crystal  system  functional  remark  energy of reaction for ligand uptake [eV]
HfF4(-111)  reaction Hf(OCH3)* + F* + Si(CH3)3(OCH3)(g) → Hf(OCH3)2* + SiF(CH3)3(g) at a top Hf atom (originally bonded to 6 F), 1.78 nm² cell  RPBE//r2SCAN+rVV10  not checked against measurements; a state may be metastable  0.02
fluorinated m-HfO2(-111) with 18.3 F/nm²  reaction Hf(hfac)3* + F* + Hhfac(g) → Hf(hfac)4* + HF(g) at a top Hf atom (originally bonded to 6 F; already out on the surface, 6.3 Å from its lattice site), in a rebuilt form of the surface, 1.31 nm² cell  HSE06-D3(BJ)//r2SCAN+rVV10  not checked against measurements; crowded by its periodic images; the surface has many rebuilt forms, and lower ones may exist; the surface is metastable, as it has a lower form  0.32